Simulation summary

Task: estimate the DFT-r2SCAN result for the interface between Ga3Ba and amorphous SiO2 (remark: a learned potential made the glass).
Answer: effective work function (EWF) 2.80 eV, work function of the separated electrode 2.28 eV and W_sep (unrelaxed) 1.29 J m-2

Q: What does DFT-r2SCAN give for Pt3Be on amorphous ZrO2 (remark: a learned potential made the glass; this method failed a lab check: effective work function on HfO₂)?
A: The effective work function (EWF) is 4.96 eV.